AlSb (F-43m) at a substitutional Si doping level of 5.4×10²⁰ cm⁻³ (Al-site dopant fraction x = 3.12%), periodic array of neutral dopants, at the undoped r2SCAN+rVV10 lattice, no spin-orbit coupling by LAK on r²SCAN geometries (remark: not checked against measurements; its carriers are neither clearly free nor bound) → undoped-host L-valley offset E_L − E_c 0.216 eV, conduction band energy at the Γ point with respect to the CBM in the pristine host 0.706 eV
AlSb (F-43m) with Be on 3.12% of the Al sites (5.4×10²⁰ cm⁻³), periodic array of neutral dopants, at the undoped r2SCAN+rVV10 lattice, no spin-orbit coupling by r2SCAN (remark: not checked against measurements) → undoped-host L-valley offset E_L − E_c 0.229 eV, doping-induced shift of the L valley relative to the conduction band edge -0.006 eV, conduction band energy at the Γ point with respect to the CBM in the pristine host 0.626 eV, doping-induced change in the conduction valley offset E_Γ − E_c -0.010 eV
GaSb (F-43m) at a substitutional Te doping level of 2.7×10²⁰ cm⁻³ (Sb-site dopant fraction x = 1.56%), periodic array of neutral dopants, at the undoped r2SCAN+rVV10 lattice, no spin-orbit coupling by r2SCAN (remark: not checked against measurements) → undoped-host L-valley offset E_L − E_c 0.194 eV, doping-induced shift of the L valley relative to the conduction band edge 0.025 eV, CBM-referenced energy of the pristine host's conduction valley at 0.81 of the Γ→X path 0.558 eV, doped-minus-undoped energy of the conduction valley at fraction 0.81 along Γ–X, each referenced to its own band edge 0.023 eV
F-43m AlSb with [Ge_Al] = 1.1×10²¹ cm⁻³ (6.25% of Al sites), periodic array of neutral dopants, at the undoped r2SCAN+rVV10 lattice, no spin-orbit coupling by TASK on r²SCAN geometries (remark: not checked against measurements) → undoped-host L-valley offset E_L − E_c 0.373 eV, conduction band energy at the Γ point with respect to the CBM in the pristine host 0.956 eV
GaSb (F-43m) at a substitutional Hg doping level of 5.5×10²⁰ cm⁻³ (Ga-site dopant fraction x = 3.12%), periodic array of neutral dopants, at the undoped r2SCAN+rVV10 lattice, no spin-orbit coupling by LAK on r²SCAN geometries (remark: not checked against measurements) → undoped-host L-valley offset E_L − E_c 0.126 eV, doping-induced shift of the L valley relative to the conduction band edge 0.004 eV, CBM-referenced energy of the pristine host's conduction valley at 0.81 of the Γ→X path 0.455 eV, doped-minus-undoped energy of the conduction valley at fraction 0.81 along Γ–X, each referenced to its own band edge 0.011 eV
AlSb (F-43m) at a substitutional Se doping level of 5.4×10²⁰ cm⁻³ (Sb-site dopant fraction x = 3.12%), periodic array of neutral dopants, at the undoped r2SCAN+rVV10 lattice, no spin-orbit coupling by HSE06 on r²SCAN geometries (remark: not checked against measurements; its carriers are neither clearly free nor bound) → undoped-host L-valley offset E_L − E_c 0.191 eV, conduction band energy at the Γ point with respect to the CBM in the pristine host 0.527 eV
GaAs (F-43m) at a substitutional Hf doping level of 3.4×10²⁰ cm⁻³ (Ga-site dopant fraction x = 1.56%), periodic array of neutral dopants, at the undoped r2SCAN lattice, no spin-orbit coupling by TASK on r²SCAN geometries (remark: not checked against measurements) → undoped-host L-valley offset E_L − E_c 0.338 eV, doping-induced shift of the L valley relative to the conduction band edge -0.014 eV
F-43m GaP with [Ge_P] = 1.5×10²¹ cm⁻³ (6.25% of P sites), periodic array of neutral dopants, at the undoped r2SCAN lattice, no spin-orbit coupling by TASK on r²SCAN geometries (remark: not checked against measurements) → undoped-host L-valley offset E_L − E_c 0.239 eV, doping-induced shift of the L valley relative to the conduction band edge -0.016 eV, conduction band energy at the Γ point with respect to the CBM in the pristine host 0.808 eV, doping-induced change in the conduction valley offset E_Γ − E_c 0.037 eV
AlSb (F-43m) at a substitutional Ge doping level of 2.7×10²⁰ cm⁻³ (Sb-site dopant fraction x = 1.56%), periodic array of neutral dopants, at the undoped r2SCAN+rVV10 lattice, no spin-orbit coupling by TASK on r²SCAN geometries (remark: not checked against measurements) → undoped-host L-valley offset E_L − E_c 0.373 eV, doping-induced shift of the L valley relative to the conduction band edge -0.005 eV, conduction band energy at the Γ point with respect to the CBM in the pristine host 0.956 eV, doping-induced change in the conduction valley offset E_Γ − E_c -0.008 eV
GaAs (F-43m) at a substitutional Y doping level of 6.9×10²⁰ cm⁻³ (Ga-site dopant fraction x = 3.12%), periodic array of neutral dopants, at the undoped r2SCAN lattice, no spin-orbit coupling by HSE06 on r²SCAN geometries (remark: not checked against measurements) → undoped-host L-valley offset E_L − E_c 0.411 eV, doping-induced shift of the L valley relative to the conduction band edge 0.005 eV
F-43m GaSb with [C_Sb] = 1.1×10²¹ cm⁻³ (6.25% of Sb sites), periodic array of neutral dopants, at the undoped r2SCAN+rVV10 lattice, no spin-orbit coupling by r2SCAN (remark: not checked against measurements) → undoped-host L-valley offset E_L − E_c 0.195 eV, doping-induced shift of the L valley relative to the conduction band edge 0.354 eV, CBM-referenced energy of the pristine host's conduction valley at 0.81 of the Γ→X path 0.559 eV, doped-minus-undoped energy of the conduction valley at fraction 0.81 along Γ–X, each referenced to its own band edge 0.418 eV
GaSb (F-43m) at a substitutional Sc doping level of 5.5×10²⁰ cm⁻³ (Ga-site dopant fraction x = 3.12%), periodic array of neutral dopants, at the undoped r2SCAN+rVV10 lattice, no spin-orbit coupling by TASK on r²SCAN geometries (remark: not checked against measurements) → undoped-host L-valley offset E_L − E_c 0.225 eV, doping-induced shift of the L valley relative to the conduction band edge -0.031 eV, CBM-referenced energy of the pristine host's conduction valley at 0.81 of the Γ→X path 0.684 eV, doped-minus-undoped energy of the conduction valley at fraction 0.81 along Γ–X, each referenced to its own band edge -0.157 eV
F-43m ZnTe with [Na_Zn] = 1.1×10²¹ cm⁻³ (6.25% of Zn sites), periodic array of neutral dopants, at the undoped r2SCAN+rVV10 lattice, no spin-orbit coupling by TASK on r²SCAN geometries (remark: not checked against measurements) → undoped-host L-valley offset E_L − E_c 0.263 eV, doping-induced shift of the L valley relative to the conduction band edge -0.014 eV
F-43m GaAs with [Hf_Ga] = 1.4×10²¹ cm⁻³ (6.25% of Ga sites), periodic array of neutral dopants, at the undoped r2SCAN lattice, no spin-orbit coupling by r2SCAN (remark: not checked against measurements) → undoped-host L-valley offset E_L − E_c 0.411 eV, doping-induced shift of the L valley relative to the conduction band edge -0.085 eV
F-43m GaAs with [Sc_Ga] = 1.4×10²¹ cm⁻³ (6.25% of Ga sites), periodic array of neutral dopants, at the undoped r2SCAN lattice, no spin-orbit coupling by LAK on r²SCAN geometries (remark: not checked against measurements) → undoped-host L-valley offset E_L − E_c 0.276 eV, doping-induced shift of the L valley relative to the conduction band edge -0.089 eV